Calculated properties

a free-standing (201) film of 8 cation layers cut from antipolar orthorhombic (Pbca) Hf0.5Zr0.5O2, indexed on a 10.0 × 5.2 × 5.1 Å cell, Hf and Zr in alternate planes, bare / r2SCAN+rVV10 (remark: not checked against measurements; the k-mesh can miss a band edge) / electron affinity measured from the bulk EC to the mean of the two surface vacuum levels: 2.01 eV
a free-standing (001) film of 6 cation layers cut from monoclinic (P21/c) HfO2, with 2 H2O taken up on each face per 26 Å² cell / HSE06 on r2SCAN+rVV10 geometries (remark: not checked against measurements; sensitive to the arrangement of H; the k-mesh can miss a band edge) / electron affinity measured from the bulk EC to the mean of the two surface vacuum levels: 1.33 eV
a free-standing (100) film of 6 cation layers cut from antipolar orthorhombic (Pbca) ZrO2, indexed on a 10.1 × 5.3 × 5.1 Å cell, with 1 × (3 O replaced by 2 N) on each face per 27 Å² cell / HSE06 on r2SCAN+rVV10 geometries (remark: not checked against measurements; the k-mesh can miss a band edge) / electron affinity measured from the bulk EC to the mean of the two surface vacuum levels: 1.25 eV